Calculated properties

Compound	Case	Functional	Remark	Result
clean Si0.5Ge0.5(100)-p(2×2) with buckled dimers	surface Ge atom (bonded to 2 Si and Ge, and to Si of the adsorbate; 0.4 Å below the adsorbate-free surface's top heavy atom) beside reacted trisilylamine (split into SiH3 (on Ge) and H6NSi2 (on Si)), at a coverage of 0.82/nm²	HSE06 ΔSCF on r²SCAN+rVV10 geometries	its lab check passed, but had no case like this; one random arrangement of the alloy; a 3p hole stands in for the 3d one; other products may be lower	Ge 3d5/2 core ionization energy (relative to the vacuum level of the surface with no adsorbate, calibrated using one experimental peak) 34.04 eV; Ge 3d5/2 core-level shift with respect to the substrate line 0.11 eV
clean Ge(100)-p(2×2) surface with asymmetric dimers	surface Ge atom (bonded to 3 Ge, and to N of the adsorbate; 0.5 Å below the adsorbate-free surface's top heavy atom) beside intact adsorbed NMe3, at a coverage of 0.78/nm²	PBEsol ΔSCF on r²SCAN+rVV10 geometries	a 3p hole stands in for the 3d one	Ge 3d5/2 core ionization energy (relative to the vacuum level of the surface with no adsorbate, calibrated using one experimental peak) 34.17 eV; Ge 3d5/2 core-level shift with respect to the substrate line 0.34 eV
amorphous SiO2 with 4.1 OH per nm²	Ge atom (in Cl2Ge; bonded to 2 Cl, and to 2 O of the surface) of the adsorbed product of the step O-H* + O-GeCl3* → (O)2GeCl2* + HCl (earlier: GeCl4 binds at O-H and loses Cl as HCl), coverage 0.69 per nm²	r²SCAN ΔSCF on r²SCAN+rVV10 geometries	its lab check passed, but had no case like this; one small patch, and a learned potential made the glass; the surface is metastable, as it has a lower form; a 3p hole stands in for the 3d one; the product may have lower forms	Ge 3d5/2 core ionization energy (relative to the vacuum level of the surface with no adsorbate, calibrated using one experimental peak) 38.57 eV